crystal  space group  method  net magnetization [μB per atom]
Co3SnBi  Pnma, orthorhombic  r2SCAN+rVV10  0.80
CaThSb2  P4/mmm, tetragonal  r²SCAN  0.00